First-principles data

At the r2SCAN on HSE06 geometries level, the vacancy–boron complex (V_C–B_C) in 3C-silicon carbide (3C polytype, charge 0, spin 1/2, about Cs symmetry, nucleus: Si with 2 C at 1.86 to 1.87 Å and 1 B at 1.92 Å, 3.0 Å from the atom with the most spin) shows a spin density integrated over the atom's Voronoi cell of 0.136 electrons.

According to PBEsol on HSE06 geometries, the sulfur–gallium complex (S_Si–Ga_Si) in c-silicon (charge 0, spin 1/2, about C3v symmetry, nucleus: Si with 4 Si at 2.36 Å, 4.5 Å from the atom with the most spin, mean of 3 alike) (remark: probably depends on the cell's size) has a spin density integrated over the atom's Voronoi cell of 0.002 electrons.